Calculated properties

PbHg2F8 (I-42m, no. 121) | r2SCAN shifted to the HSE06 gap | n_∞: 1.80 | electronic contribution to the dielectric constant: 3.23 | refractive index at 589 nm: 1.87 | birefringence in the long-wavelength limit: 0.001 | birefringence Δn at 589 nm: 0.004 | threshold energy for direct absorption of 1 per micrometer: 2.82 eV
K4AgBr5 (I4, no. 79) | r2SCAN+rVV10 | DOS effective mass m_d* of the conduction band: 0.41 m_e | effective DOS N_c (T = 300 K): 6.7e+18 cm^-3 | spacing of the two lowest CBs: 2.40 eV | m_h*: 2.3 m_e | hole DOS mass m_dh: 8.2 m_e | VB effective density of states at 300 K: 5.9e+20 cm^-3
Mg4RhPt3 (I4/mmm) | r²SCAN | modulus of rigidity: 57.3 GPa | elastic modulus: 150 GPa | Poisson's ratio (μ): 0.31 | ρ_calc: 10.8 g/cm3 | B: 134 GPa | universal anisotropy index A^U: 1.9
KAuNpSe3 (Cmcm) | r2SCAN+rVV10 shifted to the HSE06 gap | n_∞: 2.70 | electronic contribution to the dielectric constant: 7.30 | refractive index at 589 nm: 3.21 | birefringence in the long-wavelength limit: 0.416 | birefringence Δn at 589 nm: 0.749 | threshold energy for direct absorption of 1 per micrometer: 1.81 eV
CaAl6 (P4/nbm) | r²SCAN | formation energy per atom: -0.1 eV per atom
PaSnN (P4/nmm, no. 129) | r²SCAN | unscreened Drude plasma energy: 3.10 eV | minimum Drude plasma frequency over polarization directions: 0.72 eV | first (lowest) plasmon energy: 14.99 eV | fraction of incident sunlight absorbed by an opaque specimen: 47 % | visible light transmittance of a 10 nm film: 20 % | hyperbolic window width: 0.18 eV
K2NiTiS4 (C2/c, no. 15) | r2SCAN+rVV10 | splitting between the top valence band and the next same-spin band: 0.00 eV
ScRuGa3 (Pm-3m) | r²SCAN | real part of the dielectric constant at a wavelength of 633 nm: 5.8 | imaginary part of the relative permittivity at 633 nm: 26
Cs2S2O3·H2O (C2/m, no. 12) | r²SCAN | single-crystal elastic constant C11: 37.3 GPa | single-crystal elastic constant C12: 18.0 GPa | single-crystal elastic constant C13: 7.9 GPa | single-crystal elastic constant C22: 44.5 GPa | single-crystal elastic constant C23: 10.7 GPa | single-crystal elastic constant C33: 33.9 GPa
C10H16N4Se3 (P2_1, no. 4) | r2SCAN+rVV10 | C–H nearest-neighbor distance: 1.09 Å | C–N nearest-neighbor distance: 1.30 Å | C–Se nearest-neighbor distance: 1.84 Å
KNF5 (C2/m, no. 12) | r2SCAN+rVV10 | mean Bader effective charge Q_B of K: 0.91 e | mean Bader effective charge Q_B of N: 0.91 e | mean Bader effective charge Q_B of F: -0.36 e
C12H13CuN3O6 (P-1, no. 2) | r2SCAN+rVV10 | mean Bader effective charge Q_B of N: -0.59 e | mean Bader effective charge Q_B of H: 0.26 e | mean Bader effective charge Q_B of Cu: 1.19 e | mean Bader effective charge Q_B of C: 0.22 e | mean Bader effective charge Q_B of O: -0.91 e
ScTi2Ir2 (Cmcm, no. 63) | r²SCAN | Ti–Ir nearest-neighbor distance: 2.63 Å | Sc–Ir nearest-neighbor distance: 2.73 Å
Nb2CrRh (P4/mmm, no. 123) | r²SCAN | ε″ (interband, 0.5 eV): 54 | ε″ (interband, 0.75 eV): 59 | ε″ (interband, 1 eV): 48 | ε″ (interband, 1.25 eV): 43 | ε″ (interband, 1.5 eV): 41 | ε″ (interband, 2 eV): 35
TiRhIrGa (I-4m2, no. 119) | r²SCAN | Rh–Ga nearest-neighbor distance: 2.66 Å | Ti–Ir nearest-neighbor distance: 2.66 Å | Ti–Rh nearest-neighbor distance: 2.66 Å
C8H12N2O4S2Zn (P2_1, no. 4) | r2SCAN+rVV10 | energy spacing of the two uppermost valence bands: 0.00 eV
Li2TaO3 (Fddd, no. 70) | r²SCAN | Ta 5d orbital occupancy per atom: 2.8 | occupied Ta 5d band centre relative to the VBM: -5.19 eV | O 2p orbital occupancy per atom: 5.1 | occupied O 2p band centre relative to the VBM: -5.56 eV
YPd3AuB (P6/mmm, no. 191) | r²SCAN | reflectivity at 450 nm: 50 % | reflectivity at 550 nm: 56 % | reflectivity at 633 nm: 62 % | reflectivity at 650 nm: 63 %
PbSnCl6 (R-3) | r2SCAN+rVV10 | computed band gap: 2.9 eV
Ni6GeS2 (I4mm) | r²SCAN | mean atomic volume: 12 Å3/atom
Rb3LaDy2Te6 (C2/m, no. 12) | HSE06 (remark: 4f levels left out) | computed band gap: 2.0 eV
Sc2PdAl3 (P63/mmc) | r²SCAN | site-averaged Sc spin moment (incl. induced contributions): 0.52 Bohr magnetons
Ca5PtAg4 (P4/mmm, no. 123) | r²SCAN | modulus of rigidity: 20.5 GPa | elastic modulus: 53.5 GPa | Poisson's ratio (μ): 0.31 | ρ_calc: 5.72 g/cm3 | B: 46.2 GPa | universal anisotropy index A^U: 0.15
Ti2MnIr2CuAl2 (P-4m2) | r²SCAN | unscreened Drude plasma energy: 3.23 eV | minimum Drude plasma frequency over polarization directions: 3.14 eV | first (lowest) plasmon energy: 19.36 eV | fraction of incident sunlight absorbed by an opaque specimen: 49 % | visible light transmittance of a 10 nm film: 17 % | hyperbolic window width: 0.00 eV
Nb3Ir5 (Cmmm, no. 65) | r²SCAN | mean atomic volume: 15 Å3/atom
Ti12ZnGa3 (P4/mmm, no. 123) | r²SCAN | mean Bader effective charge Q_B of Ti: 0.56 e | mean Bader effective charge Q_B of Zn: -1.58 e | mean Bader effective charge Q_B of Ga: -1.70 e
Y3Ru3Ga8 (Immm) | r²SCAN | mean atomic volume: 18 Å3/atom
Ba2Zn5Ge (Cmcm, no. 63) | r²SCAN | Ba 5d projected DOS at the Fermi level (states/eV per Ba atom): 0.93 | Zn 3d projected DOS at the Fermi level (states/eV per Zn atom): 0.006 | Ge 4s projected DOS at the Fermi level (states/eV per Ge atom): 0.020 | Ge 4p projected DOS at the Fermi level (states/eV per Ge atom): 0.50
MnGa2Br4Cl4 (C2/m, no. 12) | HSE06 | computed band gap: 4.2 eV
ordered Rb0.5Li0.5TlCl4 (R32, no. 155) | r2SCAN+rVV10 | Tl–Cl nearest-neighbor distance: 2.45 Å | Li–Cl nearest-neighbor distance: 2.65 Å | Rb–Cl nearest-neighbor distance: 3.65 Å
Ca2ZnGa3 (Cm, no. 8) | r²SCAN (remark: metallic, and in good metals electrons carry most of the heat) | κ_e (Wiedemann–Franz, 300 K): 25 W m⁻¹ K⁻¹ | ratio of bulk to shear moduli (K/G): 1.32 | P-wave velocity V_P: 4.88 km/s | transverse sound velocity: 3.00 km/s | average acoustic velocity: 3.31 km/s | θ_D: 358 K | κ_min: 0.80 W m⁻¹ K⁻¹
Mg2ZnAs2 (Ibam) | r²SCAN | mean Bader effective charge Q_B of Mg: 1.63 e | mean Bader effective charge Q_B of Zn: 0.34 e | mean Bader effective charge Q_B of As: -1.80 e